Computed values

Within HSE06+BSE, ordered Ba<sub>0.75</sub>Sr<sub>0.25</sub>HfO<sub>3</sub> in Amm2 (+2.4% biaxial strain in the (001) plane) is found to have a refractive index at 589 nm with excitons of 2.165.

Within HSE06, marcasite-type RuAs<sub>2</sub> in Pnnm (+3% uniaxial strain along [001]) is found to have a calculated smallest direct gap of 1.506 eV.

Within r²SCAN, CaHfN<sub>2</sub> in R-3m is found to have a volume of 15.9 Å³/atom.

Within HSE06, GeSn<sub>4</sub>C in Cm (at 3 GPa) is found to have a lowest optical phonon at the zone centre (negative if imaginary) of 29.76 cm⁻¹.

NaLiPd<sub>3</sub>O<sub>4</sub> in Imm2 was studied in HISS, where its volume equals 11.8 Å³/atom.

TiIr<sub>2</sub>Al in I4/mmm was studied in r²SCAN, where its formation energy equals -1.08 eV/atom.

Within BLYP, SrYNO in P4/mmm is found to have a formation energy of -2.45 eV/atom.

Ru2CoPtNi2Al6 in I4mm was studied in HSE06, where its formation energy equals -0.88 eV/atom.